Computed values

Q: What does r2SCAN give for CaPdSn (space group Pnma)?
A: The solar absorptance αs (flat surface) is 42 %, the negative of the ratio of the real to the imaginary part of the permittivity at 633 nm is 0.18, the optical reflectance for 633 nm light is 53 %, the daylight transmittance at a film thickness of 10 nm is 37 %, the reflectance difference between polarizations at 633 nm is 7 points and the Ep,mid/Ep,max of the three principal plasma energies is 1.

Q: What does HSE06 give for Al3BC3 (space group P6_3/mmc)?
A: The computed direct band gap is 3.22 eV.

Task: estimate the r2SCAN result for TlOCN (space group Ima2).
Answer: conduction-band density of states effective mass 0.98 m_0, lightest principal electron mass 0.47 m_0, effective electron mass mn* in the direction of largest mass 0.71 m_0, energy of the next band above the CBM at the same k-point, relative to the CBM 0.63 eV, hole density-of-states effective mass 0.81 m_0 and mh* along the lightest direction 0.62 m_0

Q: What does r2SCAN+rVV10 give for NaHfReH6 (space group F-43m)?
A: The net spin moment is 0.0 Bohr magnetons per atom.